{"compound": "orthorhombic Be₂ZnSe₃", "space_group": "No. 44", "system": "bands: hse06, direction: fastest, kelvin: 300, field: 100, length: 50", "method": "ensemble Monte Carlo (on r²SCAN's valleys corrected by HSE06)", "MC-simulated electron mobility μn along the applied field [cm2/V·s]": 310}
{"compound": "tetragonal Zn₄CuRh₃", "space_group": "No. 139", "method": "DFT (r2SCAN)", "ρ(300 K) for 8 nm × 8 nm wire (r2SCAN, SOC-corrected where applicable) [uOhm cm]": 16.8, "Drude momentum relaxation time of electrons at 300 K in r2SCAN, with any spin-orbit coupling correction included [fs]": 32.0, "ρph(77 K) from Ziman's formula (r2SCAN, with any SOC correction) [uOhm cm]": 0.89, "Drude plasma energy at the r2SCAN level, with any correction for the spin-orbit interaction [eV]": 5.44, "d ln ρe-ph/dT at T = 300 K (r2SCAN, SOC-corrected where applicable) [% per K]": 0.356, "resistivity anisotropy ρ_max/ρ_min": 1.40}
{"compound": "orthorhombic Cu₂PdCa₂", "space_group": "No. 71", "method": "DFT (r2SCAN)", "bulk modulus [GPa]": 64}
{"compound": "orthorhombic AuNa₂Sb", "space_group": "No. 63", "method": "hybrid DFT (HSE06)", "computed lowest direct bandgap [eV]": 0.72}
{"compound": "monoclinic Zn₃Sb₂O₈", "space_group": "No. 14", "method": "r²SCAN+rVV10", "bulk modulus [GPa]": 102}
{"compound": "monoclinic Bi₂Ca", "space_group": "No. 12", "method": "r²SCAN+rVV10", "mass per unit volume [g/cm3]": 7.94, "E_hull (compound itself excluded from the hull) [meV/atom]": 143, "crystal binding energy relative to isolated atoms [eV per atom]": 2.93, "electronic DOS g(EF) [per eV per atom]": 0.35}
{"compound": "normal spinel In₂MgO₄", "method": "DFT (r2SCAN)", "bulk modulus [GPa]": 148}
{"compound": "Zn₂SiO₄ phase III", "method": "DFT (r2SCAN)", "max. principal κL (300 K, BTE, r2SCAN) [W/mK]": 12.90}